Calculated properties

At the r²SCAN+rVV10 level, C16H18Cl2N2OZn [P-1] shows a mean Bader atomic volume of nitrogen of 12.9 Å^3, a mean Bader atomic volume of hydrogen of 6.6 Å^3, a mean Bader atomic volume of zinc of 12.3 Å^3, a mean Bader atomic volume of carbon of 10.1 Å^3, a mean Bader atomic volume of oxygen of 14.2 Å^3 and a mean Bader atomic volume of chlorine of 34.6 Å^3. According to r²SCAN+rVV10, C18H14HgN4S2 [P-1] has a mean Bader atomic volume of mercury of 23.7 Å^3, a mean Bader atomic volume of carbon of 10.5 Å^3, a mean Bader atomic volume of nitrogen of 12.9 Å^3, a mean Bader atomic volume of hydrogen of 6.1 Å^3 and a mean Bader atomic volume of sulfur of 28.6 Å^3. According to r2SCAN meta-GGA, Sc2Mg2Ir4B [I4/mmm] has a mean Bader atomic volume of scandium of 10.0 Å^3, a mean Bader atomic volume of magnesium of 5.1 Å^3, a mean Bader atomic volume of iridium of 24.6 Å^3 and a mean Bader atomic volume of boron of 7.8 Å^3. At the r2SCAN meta-GGA level, La4RuAg2 [C2/m] shows a mean Bader atomic volume of lanthanum of 29.3 Å^3, a mean Bader atomic volume of ruthenium of 31.6 Å^3 and a mean Bader atomic volume of silver of 30.4 Å^3. At the r2SCAN meta-GGA level, MgPt7Sn2P2 [I4/mmm] shows a mean Bader atomic volume of magnesium of 5.0 Å^3, a mean Bader atomic volume of platinum of 20.5 Å^3, a mean Bader atomic volume of tin of 20.5 Å^3 and a mean Bader atomic volume of phosphorus of 15.0 Å^3. At the r2SCAN meta-GGA level, Sr2InTaO6 [P21/c] shows a mean Bader atomic volume of strontium of 16.1 Å^3, a mean Bader atomic volume of indium of 11.1 Å^3, a mean Bader atomic volume of tantalum of 8.8 Å^3 and a mean Bader atomic volume of oxygen of 13.7 Å^3. According to r²SCAN+rVV10, aluminum monosulfide (AlS) [C2/m] has a mean Bader atomic volume of aluminum of 7.7 Å^3 and a mean Bader atomic volume of sulfur of 33.4 Å^3. According to r²SCAN+U, Cu3Ni4NbO12 [Im-3] has a mean Bader atomic volume of copper of 9.6 Å^3, a mean Bader atomic volume of nickel of 7.0 Å^3, a mean Bader atomic volume of niobium of 9.7 Å^3 and a mean Bader atomic volume of oxygen of 9.6 Å^3.